Q: What does DFT (r2SCAN) give for Rb<sub>3</sub>Ba<sub>2</sub>PuO<sub>6</sub> in C2/m, #12?
A: The electron density of states mass is 26 m_e, the effective density of conduction states at 300 K is 3.3e+21 per cm³, the distance to the next conduction band of its spin is 0.41 eV, the hole mass is 8.6 m_e, the hole density of states mass is 8.3 m_e and the effective density of valence states at 300 K is 6e+20 per cm³.

Q: What does DFT (r2SCAN) give for TiCu<sub>2</sub>Zn<sub>3</sub> in P6<sub>3</sub>/mmc, #194?
A: The permittivity at 633 nm (ε1) is -2.7 and the permittivity at 633 nm (ε2) is 14.

Q: What does r2SCAN+rVV10 give for Fr<sub>2</sub>NaInSb<sub>2</sub> in Ibam, #72?
A: The field gradient Vzz (In) is 1.37 ×10²¹ V/m², the field gradient's asymmetry (In) is 0.20, the quadrupole coupling size (In) is 25.5 MHz, the highest NQR line (In) is 4.24 MHz, the field gradient Vzz (Sb) is -21.6 ×10²¹ V/m² and the field gradient's asymmetry (Sb) is 0.09.

Task: estimate the DFT (r2SCAN) result for Ca<sub>3</sub>Cu<sub>2</sub>Ga<sub>9</sub> in Immm, #71.
Answer: mean Bader basin volume (Ca) 13.5 Å³, mean Bader basin volume (Cu) 16.2 Å³ and mean Bader basin volume (Ga) 20.1 Å³